Formula	Symmetry	Functional	Remark	Result
YAlO3	Pnma	r2SCAN, averaged at 300 K, over all directions	-	mean hole mass 2.29 mₑ
Al(NO3)3·6H2O	C2/c	a calculation of effective masses (r2SCAN on HSE06's structure, without spin-orbit coupling)	or more	mean hole mass 50.00 mₑ; hole mass in the lightest direction 50.00 mₑ; hole mass in the heaviest direction 50 mₑ
ZnHfN2	P3m1	r2SCAN, averaged at 300 K, over all directions	-	mean hole mass 0.58 mₑ
orthorhombic Y2TiO5	Pnma	r2SCAN, averaged at 300 K, over all directions	-	mean hole mass 2.04 mₑ
Sr4Bi2O	I4mm	r2SCAN+rVV10, averaged at 300 K	-	mean hole mass 0.39 mₑ
SrAs2O6	P-31m	r2SCAN, averaged at 300 K, over all directions	-	mean hole mass 6.54 mₑ
Sn2Sb2Se5	P-3m1	r2SCAN+rVV10, averaged at 300 K	-	mean hole mass 0.26 mₑ
BaCdF4	I4_1/amd	r2SCAN+rVV10, averaged at 300 K	-	mean hole mass 4.48 mₑ
IrSb2	P21/c	r2SCAN, without spin-orbit coupling, averaged at 300 K, over all directions	-	mean hole mass 0.31 mₑ
CaWN3	C2/m	r2SCAN, averaged at 300 K, over all directions	-	mean hole mass 1.15 mₑ
Ba2ZnTeO6	Fm-3m	r2SCAN, without spin-orbit coupling, averaged at 300 K, over all directions	-	mean hole mass 2.21 mₑ
Hg3BeSe4	I-42m	r2SCAN+rVV10, averaged at 300 K	-	mean hole mass 0.57 mₑ
MgPo	F-43m	r2SCAN, averaged at 300 K, over all directions	-	mean hole mass 0.85 mₑ
orthorhombic GeS2	Fdd2	r2SCAN+rVV10, averaged at 300 K	-	mean hole mass 7.82 mₑ
ScAlCO	P6_3mc	r2SCAN, without spin-orbit coupling, averaged at 300 K, over all directions	-	mean hole mass 0.91 mₑ
Lu2O2Se	P-3m1	r2SCAN, averaged at 300 K, over all directions	-	mean hole mass 0.72 mₑ
InSbTe3	R3m	r2SCAN+rVV10, averaged at 300 K	-	mean hole mass 0.39 mₑ
16H polytype of CdI2	P6_3mc	r2SCAN+rVV10, averaged at 300 K	-	mean hole mass 1.44 mₑ
zincblende MgS	-	r2SCAN, without spin-orbit coupling, averaged at 300 K, over all directions	-	mean hole mass 1.578 mₑ
Ga2GeSe	I-42d	r2SCAN+rVV10, without spin-orbit coupling, averaged at 300 K, over all directions	-	mean hole mass 0.50 mₑ
Mg5(PO4)3F	P6_3/m	r2SCAN, averaged at 300 K, over all directions	-	mean hole mass 4.82 mₑ